| crystal | theory | remark | formation energy relative to CH4(g) and H2(g) [eV] |
|---|---|---|---|
| CHCHCHC/Ru(10-11) | r²SCAN+rVV10//rev-vdW-DF2 | the same calculation in rev-vdW-DF2 missed its lab check | 2.90 |